compound & space group & case & theory & remark & result \\
\hline
tetragonal (P42/nmc) ZrO2 with Na on 6.25% of the cation sites and compensating vacancies on 4.69% of the O sites & - & stress-free, one quasi-random Zr30Na2O61 cell & r2SCAN+rVV10 & this method missed its lab check & ε$_{r}$^S (static, mean) 34.6; minimum principal value of the static relative permittivity tensor at fixed strain 22.6; ε$_{2}$^S (static, ε$_{1}$^S ≤ ε$_{2}$^S ≤ ε$_{3}$^S, principal values) 38.7; ε$_{max}$^S (static, largest principal value) 42.6 \\
pristine m-HfO$_{2}$(001) & - & ordered monolayer of the carboxylic acid C13H10O2 (R-COOH → RCOO* + H*, R = biphenyl-4-yl, H* on a surface anion), 2.53 molecules/nm², 2 per cell & rev-vdW-DF2 & this kind of calculation missed its lab check; such tilts were far too large; includes a rearrangement of the surface & mean θ$_{tilt}$ (tail axis to surface normal) 47 degrees \\
CH$_{3}$CH$_{2}$CH$_{2}$C on the (100) surface of iridium & - & - & optB88-vdW//rev-vdW-DF2 & the same calculation in rev-vdW-DF2 missed its lab check & ΔE$_{form}$ (ref. CH$_{4}$(g) and H$_{2}$(g)) 1.76 eV \\
β-Ga2O3 & C2/m & Mg on Ga's site next to Mg on Ga's site, charge +1, spin 3/2, on the Ga site with 6 O at a mean 2.00 Å and the Ga site with 6 O at a mean 2.00 Å, about C1 symmetry & DFT-HSE06 & - & sum of Ga atomic spin populations -0.05 electrons; sum of Mg atomic spin populations -0.01 electrons; sum of O atomic spin populations 3.06 electrons \\
zinc-blende InP & F-43m & P on In's site, charge +1, spin 1/2, about C3v symmetry, nucleus: In with 4 P at 2.54 to 2.61 Å, 6.44 Å from the atom with the most spin, mean of 3 alike & DFT-HSE06 & its structure isn't quite that of the measured centre & Voronoi spin population of the atom 0.015 electrons; N$_{s}$↑ − N$_{s}$↓ in the atom's PAW sphere 0.004 electrons; atomic p spin population ρ$_{p}$ (PAW sphere) 0.006 electrons; d-orbital spin population in the atom's PAW sphere 0.003 electrons \\
GaN(10$\bar{1}$0) with 4.1 × 10¹⁴ HF cm⁻² adsorbed, terminated by one F on each top Ga and one H on each top N & - & 0.99 nm² slab cell & RPBE//r2SCAN+rVV10 & a rebuilt layer, which a real surface needn't reach & vacuum level shift relative to the unmodified surface, referenced to the electrostatic potential deep in the slab 0.15 eV \\
α-quartz SiO2 & P3221 & S on O's site next to Zr on Si's site, charge +1, spin 1/2, about C1 symmetry, nucleus: O with 2 Si at 1.60 to 1.62 Å, 3.05 Å from the atom with the most spin, the lower in isotropic coupling's size of 2 such & r2SCAN on HSE06 geometries & - & eQV_zz/h at the ¹⁷O nucleus -4.78 MHz; Voronoi spin population of the atom 0.015 electrons \\
w-aluminum nitride & - & Be at the Al position next to O at the N position, charge 0, Cs symmetry, local vibrational mode: the only one, in a phonon gap & DFT-r2SCAN & its lab check passed, but had no case like this & ν$_{harm}$ 599 cm^-1 \\